When Mg$_{2}$AlGa$_{3}$S$_{4}$Se$_{4}$ (P1, triclinic) is calculated with r²SCAN, the alloy formation enthalpy from the P1 parent compounds MgGa$_{2}$S$_{2}$Se$_{2}$ and MgAl$_{2}$S$_{2}$Se$_{2}$ is 0.660 meV/atom.